transition-state theory on optB88-vdW//r²SCAN+rVV10 (no better than guessing on published processes) gives the initial uptake of methoxo(methyl)bis(methylcyclopentadienyl)hafnium after the inhibitor butanal (100 Pa; a layer with a one-molecule gap in each cell wherever it stays) on bare W(110) versus amorphous Si3N4 with 4.3 NH2 and 4.3 NH per nm² (10 Pa precursor partial pressure) (remark: r2SCAN+rVV10 missed its lab check on sticking probabilities; first steps on ideal surfaces, not a film's selectivity; one patch of a glass that a learned potential made; the slab has a lower form; this approach missed its lab check on selectivity; uptake on W(110) may be too high) a log10 of the W(110)/Si3N4 uptake rate ratio at 150 °C of -0.3, a log10 of the W(110)/Si3N4 uptake rate ratio at 250 °C of -0.1 and a log10 of the W(110)/Si3N4 uptake rate ratio at 350 °C of 0.1.
r²SCAN + Boltzmann transport with a constant mean free path gives YAuIn in P-62m (r2SCAN structure) (remark: this method missed its lab check; so anisotropic that a polycrystal's value can lie far from the mean) a Hall carrier concentration n_H at 295 K (from the magnitude of the mean R_H) of 0.353 ×10²² cm⁻³.